Calculated properties

When Co2NiIn (#139) ((001) in-plane biaxial strain of -1.2%) is calculated with DFT-PBE, the calculated VBM–CBM gap is 0.00 eV.

We ran HSE06@PBE on ZrGeO4 (#115) (3 GPa) and found that its calculated VBM–CBM gap is 2.58 eV.